DFT results

According to r²SCAN, intermetallic MnPt6Cu in Fm-3m (remark: metallic, and in good metals electrons carry most of the heat) has a Pugh's ratio B/G of 2.82, a longitudinal sound velocity vL of 4.35 km/s, a shear sound velocity of 2.13 km/s, a Debye-averaged speed of sound of 2.39 km/s, a Debye characteristic temperature of 291 K and a minimum lattice thermal conductivity of 0.80 W m-1 K-1.